{"formula": "TS for inward diffusion of F at Si-terminated TaSi2(10-12)", "case": "θ_F = 4.9 nm⁻² (5 atoms/cell), least-bound adatom between its lowest on-surface minimum and its lowest subsurface minimum at depth ≤ 2.15 Å, rest of the adlayer still adsorbed", "xc": "rev-vdW-DF2", "Δz of F from the topmost clean-surface atoms (positive outward) [Å]": -1.45, "F–Si NN distance [Å]": 1.72, "F–Ta NN distance [Å]": 2.14, "minimum separation between this F and the remaining F adatoms [Å]": 4.09, "Bader charge of the fluorine atom [e]": -0.94}
{"formula": "dissociation of adsorbed CH3CH2OH into adsorbed CH3CHOH and H on the Rh(111) surface precovered with 1.9 MeCp ligands per nm²", "case": "supercell area of 1.57 nm²", "xc": "optB88-vdW//rev-vdW-DF2", "remark": "the same calculation in rev-vdW-DF2 missed its lab check on clean surfaces' barriers", "intrinsic activation energy of the surface step, from the adsorbed reactant [eV]": 0.76, "reverse activation barrier from the separately adsorbed products [eV]": 0.76}
{"formula": "rutile tin dioxide", "case": "Sc_Sn defect, charge 0, spin 1/2, about Cs symmetry, nucleus: Sn with 6 O at 2.05 to 2.07 Å, 4.84 Å from the atom with the most spin, mean of 2 alike", "xc": "PBEsol on HSE06 geometries", "site spin magnetisation (Voronoi-cell integration) [electrons]": -0.001}
{"formula": "Cu(111) (clean surface)", "case": "O atom (bonded to H and O, and to Cu of the surface) of intact adsorbed HO2, adsorbed at an areal density of 1.14/nm²", "xc": "PBEsol ΔSCF on r2SCAN+rVV10 geometries", "remark": "at best metastable, as a reacted form is lower", "O 1s binding energy (referenced to the Fermi level, calibrated to one measured line) [eV]": 531.96}
{"formula": "single O atom on a freestanding 1H-MoS2 monolayer with one S vacancy in the top surface", "xc": "HSE06-D3(BJ) on r2SCAN+rVV10 geometries", "remark": "r2SCAN+rVV10 missed the one such barrier measured; bonds of the sheet break open; the guest pulls one of the sheet's atoms from its place; partly strain, at r2SCAN+rVV10's lattice constant", "energy at the permeation saddle point (free-atom limit taken as zero) [eV]": -0.42, "transition-state energy for passing through the sheet, relative to ½ O2 [eV]": 2.26, "ETS for crossing the sheet vs an adatom on the pristine sheet [eV]": 2.78}
{"formula": "beta-gallium oxide", "sg": "C2/m, monoclinic", "case": "Ca_Ga-Zn_Ga, most stable geometry for each charge state", "xc": "HSE06", "remark": "the supercell may bias an open shell's anisotropy; not checked against measurements", "lowest principal elastic dipole moment at charge -1 and EF = Ev (positive sign: defect expands the lattice) [eV]": 13.9, "intermediate principal value of the elastic dipole tensor (positive = expansive) for charge state -1, Fermi level at the VBM [eV]": 18.2, "elastic dipole tensor, max. principal value (q = -1, EF at VBM, > 0 for expansion) [eV]": 21.5}
{"formula": "cubic AlN (aluminum nitride)", "sg": "F-43m, cubic", "case": "Te substituting for N at an intrinsic stacking fault (ISF) on (111), defect charge of +1", "xc": "PBEsol on rescaled r2SCAN geometries (VASP)", "remark": "not checked against measurements; uncertain by about 0.02 eV from the potential step across the fault", "dopant segregation energy at the site closest to the fault plane, taken from the side of the polar fault with the lower dopant energy, negative values meaning segregation is favored [eV]": 0.578, "minimum segregation energy over sites near the planar fault, for the side of the polar fault on which the defect has the lower energy, negative if bound to the fault [eV]": -0.227}
{"formula": "a-InGaZnO (In:Ga:Zn = 1:4:1)", "case": "Ga atom (bonded to 4 O at 1.81 to 1.93 Å), defect-free quenched configuration #5", "xc": "r2SCAN with semicore states", "remark": "such values missed their lab check; a learned potential made the glass", "gallium-71 quadrupolar coupling C_Q [MHz]": -14.0}
{"formula": "interstitial H in amorphous In-Sn oxide (In:Sn = 5:1)", "case": "mean over samples, Fermi level at the conduction band minimum, against ½H2", "xc": "DD-PBE0", "remark": "a learned potential made the glass; not checked against measurements", "defect formation energy at the lowest-energy site, q = +1 [eV]": -1.51, "defect formation energy at the lowest-energy site (q = -1, only the hydride counted for q = -1) [eV]": 0.87}
{"formula": "wurtzite zinc oxide", "case": "Cr_Zn defect, charge +1, spin 3/2, about Cs symmetry, nucleus: Zn with 4 O at 1.95 to 2.03 Å, 3.29 Å from the atom with the most spin, mean of 2 alike", "xc": "PBEsol on HSE06 geometries", "remark": "the isotropic part lacks core polarization", "⁶⁷Zn isotropic hyperfine interaction A_iso [MHz]": 5.45, "⁶⁷Zn dipolar hyperfine coupling T (A∥ = a_iso + 2T) [MHz]": 0.18}
{"formula": "monoclinic hafnium oxide", "sg": "P21/c, monoclinic", "case": "Si_Hf-W_Hf, most stable geometry for each charge state", "xc": "DD-r2SCAN", "remark": "not checked against measurements", "(+2/+1) thermodynamic transition level above the valence band edge [eV]": 3.52, "d(ET − EV)/dp, +2/+1 level [meV/GPa]": 17, "pressure coefficient of the (+2/+1) transition level relative to the conduction band, as depth below the CBM [meV/GPa]": -9}
{"formula": "hydrogen interstitial (H_i) in a-In-Ga-Sn-O with In:Ga:Sn = 4:1:1", "case": "N = 155 atoms, sample 6", "xc": "r2SCAN", "remark": "a learned potential made the glass; not checked against measurements; the RPA puts such levels lower in energy; the trap may ionise in a larger cell", "Ec − E(+1/-1), lowest-energy site for each charge state [eV]": -1.00}
{"formula": "reaction SiH2Cl2* → SiHCl2* + H* on Si-terminated Mo3Si(110) precovered with 3.7 N(CH3)2 per nm²", "case": "supercell area of 1.35 nm²", "xc": "harmonic transition-state theory on r2SCAN+rVV10//rev-vdW-DF2", "remark": "the same calculation in rev-vdW-DF2 missed its lab check on clean surfaces' barriers; the layer rearranges into a higher form than its reference, and a lower one may exist; the search may have missed a lower arrangement of the layer", "base-10 logarithm of the forward reaction rate constant in s⁻¹ at 200 °C": 10.2, "base-10 logarithm of the forward reaction rate constant in s⁻¹ at 300 °C": 10.7, "base-10 logarithm of the forward reaction rate constant in s⁻¹ at 400 °C": 11.1, "lg(k_rev/s⁻¹) at 300 °C, site-normalised, unit coverages": 12.5, "log₁₀ of the reaction probability per gas-surface collision at 300 °C, without blocking by the layer": 0.0}
{"formula": "amorphous In-Ga mixed oxide with a molar In-to-Ga ratio of 1:2", "case": "O atom (bonded to 2 In and 1 Ga; to 2 In and 2 Ga without the defect; 2.24 Å from the defect) at an O vacancy (charge +2; the missing O was bonded to 2 In and 2 Ga; nearest metals Ga at 2.3 Å, In at 2.4 Å, Ga at 2.4 Å, In at 2.4 Å and Ga at 3.3 Å)", "xc": "r2SCAN", "remark": "not checked against measurements; a learned potential made the glass; without the cell's charged background, about 0.2 eV higher per unit of positive charge; with the core hole its sign may differ", "initial-state ΔBE(O 1s) vs. the O mean in the defect-free film [eV]": -0.01, "initial-state chemical shift of the O 1s XPS binding energy from the same atom's defect-free value [eV]": 0.28}
{"formula": "α-cristobalite SiO2(101) with 4.9 single silanols per nm²", "case": "band of the bend of OH bonded to Si (the 2nd highest in wavenumber of 3 such; one mode per cell) at the reacting site after the step O-H* + Si(nPr)(OMe)3 → O-Si(OMe)3* + C3H8, 1.6 nm² cell", "xc": "r2SCAN+rVV10", "remark": "such values missed their lab check in r2SCAN+rVV10; the product may have lower forms", "vibrational frequency in the harmonic approximation [1/cm]": 1002, "vibrational wavenumber in the harmonic approximation with hydrogen exchanged for deuterium [1/cm]": 775}
{"formula": "c-silicon", "case": "C_i-N_i, spin-polarized, total moment 1 μB at charge state 0 and 0 μB at charge state -1", "xc": "DD-r2SCAN", "remark": "such values missed their lab check", "E_rel (q = 0, from the q = -1 geometry) [eV]": 0.09, "Huang–Rhys factor for lattice relaxation after the charge-state change -1 → 0, evaluated in charge state 0": 2.4, "energy of the effective phonon mode at charge 0, 1D configuration coordinate for the 0/-1 transition [meV]": 37, "E_rel (q = -1, from the q = 0 geometry) [eV]": 0.09, "Huang–Rhys factor for lattice relaxation after the charge-state change 0 → -1, evaluated in charge state -1": 2.3, "energy of the effective phonon mode at charge -1, 1D configuration coordinate for the 0/-1 transition [meV]": 38}